Crystal & Space group & Case & Functional & Result \\
\hline
Pb2SnTiO6 & P4/mmm & - & LDA & average volume per atom 12.5 Å3/atom \\
monoclinic aluminium tantalate & #12 & - & PBEsol & calculated band gap 3.93 eV \\
NaLaZr2O6 & Cm & - & MACE-MPA-0+D3(BJ) (machine-learned potential) & average volume per atom 14.3 Å3/atom \\
hexagonal ZrReS$_2$Te$_2$ & #187 & under an applied pressure of 1.5 GPa & rev-vdW-DF2 & density of states N(E) averaged over approximately E$_F$ ± 0.2 eV 0.929 states/eV per atom \\
rutile TiO2 & P42/mnm & +0.75% biaxial strain in the (001) plane & MACE-MPA-0+D3(BJ) (machine-learned potential) & total energy per atom referenced to zero strain 1.261 meV per atom; average in-plane stress (tensile positive) 2.547 GPa \\
SnSi5C6 & P3m1 & -1.5% biaxial strain in the (10-10) plane & r²SCAN & total energy per atom referenced to zero strain 8.493 meV per atom; average in-plane stress (tensile positive) -8.156 GPa \\
tetragonal Ti$_2$V$_2$Mn$_2$FeCo & #99 & -2% [001] uniaxial strain & PBEsol & density of states N(E) averaged over approximately E$_F$ ± 0.2 eV 0.646 states/eV per atom; near-E$_F$ spin polarization 22.01 %; maximum spin magnetic moment on a single atom 0.472 μ_B; total energy per atom referenced to zero strain 5.255 meV per atom; σ (uniaxial, tension positive) -6.985 GPa \\
tetragonal ZnPb$_3$O$_4$ & #99 & - & revPBE+D3(BJ) & directionally averaged hole effective mass (harmonic mean) 2.393 m₀ \\